KTlCaBr6 (P-31c) / r2SCAN+rVV10 / principal component of the electric field gradient at the potassium site: -0.127 ×10²¹ V/m² / asymmetry parameter η of the K EFG tensor: 0.00 / abs(C<sub>Q</sub>) for K: 0.186 MHz / highest K NQR frequency: 0.093 MHz / principal component of the electric field gradient at the thallium site: -1.18 ×10²¹ V/m² / asymmetry parameter η of the Tl EFG tensor: 0.00